First-principles data

Compound; Space group; System; Functional; Remark; Result
gaseous GeH2Br2; -; name: dibromogermane; ωB97M-V//ωB97X-D3(BJ); -; change in the cation's energy on relaxing from the neutral's geometry -0.66 eV
RuAl; Pm-3m, No. 221; unsupported (100) film with a thickness of 0.75 nm, made, 5 atomic layers, Al-terminated on both sides, ordered Cl adlayer of 5.6 atoms/nm² on the top surface; RPBE on rescaled r²SCAN geometries; not checked against measurements; adsorption energy per Cl atom (against ½ Cl2, negative if bound, without zero-point energy) -2.33 eV
gas-phase reaction cyclo[C(CH2CH3)(SiH3)CHCHCHCH] → EtCp + SiH3; -; -; optB88-vdW//PBE0-D3(BJ); not checked against measurements; reaction enthalpy at 298 K 261.0 kJ/mol
amorphous SiO2 with 4.1 OH/nm²; -; "MoOF4 adsorbed on a full inhibitor layer of acetic acid (bound by AcOH + OH* → C2H3O2* + H2O; 3.4 per nm²), less one molecule per cell,, in-plane cell area 1.45 nm²"; r²SCAN+rVV10; "not checked against measurements; one patch of a glass that a learned potential made; the slab has a lower form"; molecular adsorption energy (negative if bound) -1.09 eV
amorphous In-Zn oxide (In:Zn = 1:2); -; "O atom (bonded to 1 In and 2 Zn; 3.12 Å from the defect) at interstitial H (charge +1; as a hydroxyl; nearest metals Zn at 2.4 Å, Zn at 2.6 Å, Zn at 2.6 Å, Zn at 2.6 Å and Zn at 2.7 Å)"; HSE06 on r²SCAN geometries; "such values missed their lab check; a learned potential made the glass; the structure isn't a minimum in HSE06"; quadrupole coupling C_Q of ¹⁷O 4.58 MHz
wurtzite GaN; -; Sb on the Ga site; r²SCAN with HSE06 band edges; a further charge may be stable; "highest stable charge 2 e; lowest stable charge 0.00 e"
pre-reaction complex of the gas-phase oxidative addition Pt(CH3)2 + HI → PtH(CH3)2I; -; calculated as a singlet; ωB97X-D3(BJ); -; "entropy at 298 K and 1 bar relative to the separated reactants -121.8 J/(mol K); total Hirshfeld charge on the first reactant's atoms -0.17 e"
pristine monoclinic ZrO2(-111); -; C atom (bonded to O and 2 C) of intact adsorbed acetylacetone (enol), θ = 0.75 nm⁻²; r²SCAN ΔSCF on r²SCAN+rVV10 geometries; "not checked against measurements; at best metastable, as a reacted form is lower"; "core-level C 1s binding-energy shift (relative to C bonded to O and 2 C in gaseous Hacac, 1.25, 1.43 and 1.50 Å from its heavy neighbours) -1.77 eV; initial-state part of the C 1s shift (relative to C bonded to O and 2 C in gaseous Hacac, 1.25, 1.43 and 1.50 Å from its heavy neighbours) -0.33 eV; final-state (screening) part of the C 1s shift (relative to C bonded to O and 2 C in gaseous Hacac, 1.25, 1.43 and 1.50 Å from its heavy neighbours) -1.44 eV"
gas-phase reaction Zn(C2H5)I → Zn(C2H5) + I; -; -; a collision-limit estimate on ωB97M(2)//PBE0-D3(BJ) with Lindemann falloff; not checked against measurements; log10 of an upper bound on the rate constant in s⁻¹ (300 °C, in 100 Pa of N2) -14.1
amorphous GaZnO_x (Ga/Zn = 1/1); -; "O atom (bonded to 1 Ga and 2 Zn; 3.07 Å from the defect) at an O vacancy holding one H (charge +1; as H on metal; the missing O was bonded to 2 Ga and 2 Zn; nearest metals Ga at 1.8 Å, Zn at 2.0 Å, Ga at 2.5 Å, Zn at 2.7 Å and Zn at 2.9 Å)"; r2SCAN meta-GGA; "such values missed their lab check; a learned potential made the glass"; "quadrupole coupling C_Q of ¹⁷O -4.13 MHz; field-gradient asymmetry η 0.74"
clean copper (111) surface; -; "reaction C5H4N* + H2O → pyridine + OH* at a full inhibitor layer of pyridine (bound by pyridine → C5H4N* + ½ H2; 4.7 per nm²), in-plane cell area 1.48 nm²"; rev-vdW-DF2//r²SCAN+rVV10; "r2SCAN+rVV10 missed its lab check on layers' densities and losses; a higher saddle may lie on the way"; "activation barrier (from the adsorbed state) 1.02 eV; transition-state energy (relative to the separated reactants) 0.75 eV"
rutile TiO2 with 2 Ti replaced by Te in a supercell of 8 formula units; -; single SQS, zero stress, space group Cm, ideal rutile axes with a ≤ b; DFT-LDA; "not checked against measurements; the cell is polar, so this may be a frozen ferroelectric's response; undoped rutile TiO2 comes out much too soft; includes local shifts around the defects"; ionic polarization from formal charges 19.6 μC/cm²